DFT results

We ran r²SCAN molecular dynamics on one impact of a neutral 8 eV He atom on clean W(100) (incident along the normal, on a line that passes 1.27 Å from W at the top and 1.01 Å from W 1.5 Å below the top, slab at 0 K) (remark: one trajectory, not a mean) and found that its maximum He penetration depth (measured from the highest target atom, negative above it) is -0.01 Å, its r_min(projectile–W) over the trajectory is 1.46 Å and its maximum W recoil energy in the slab is 0.14 eV.